C2 Pt1 Rb2 (space group P-3m1) / PBE / computed smallest valence-to-conduction band gap at the same k-point 1.082 eV